{"formula": "LaMnSb3", "sg": "Pbcm", "xc": "r²SCAN+rVV10", "Bader volume averaged over La sites [Å³]": 23.0, "Bader volume averaged over Mn sites [Å³]": 13.3, "Bader volume averaged over Sb sites [Å³]": 31.2}
{"formula": "Zr4Co2Zn5", "sg": "P2/m", "xc": "DFT-r2SCAN", "Bader volume averaged over Zr sites [Å³]": 15.4, "Bader volume averaged over Co sites [Å³]": 16.2, "Bader volume averaged over Zn sites [Å³]": 18.8}
{"formula": "LiTlMgBr4", "sg": "P21/m", "xc": "r²SCAN+rVV10", "Bader volume averaged over Li sites [Å³]": 3.9, "Bader volume averaged over Tl sites [Å³]": 32.2, "Bader volume averaged over Mg sites [Å³]": 6.5, "Bader volume averaged over Br sites [Å³]": 40.7}
{"formula": "La5Mg", "sg": "P-62m", "xc": "DFT-r2SCAN", "Bader volume averaged over La sites [Å³]": 36.2, "Bader volume averaged over Mg sites [Å³]": 27.7}
{"formula": "YPSe2S2", "sg": "P-1", "xc": "r²SCAN+rVV10", "Bader volume averaged over Y sites [Å³]": 15.0, "Bader volume averaged over P sites [Å³]": 12.5, "Bader volume averaged over Se sites [Å³]": 34.1, "Bader volume averaged over S sites [Å³]": 29.3}
{"formula": "K3U2TiS6", "sg": "C2/m", "xc": "DFT-r2SCAN", "Bader volume averaged over K sites [Å³]": 20.9, "Bader volume averaged over U sites [Å³]": 20.7, "Bader volume averaged over Ti sites [Å³]": 11.9, "Bader volume averaged over S sites [Å³]": 31.0}
{"formula": "Zr3Ir4", "sg": "R-3", "xc": "DFT-r2SCAN", "Bader volume averaged over Zr sites [Å³]": 12.1, "Bader volume averaged over Ir sites [Å³]": 21.3}
{"formula": "NiPd2", "sg": "C2/m", "xc": "DFT-r2SCAN", "Bader volume averaged over Ni sites [Å³]": 10.9, "Bader volume averaged over Pd sites [Å³]": 15.3}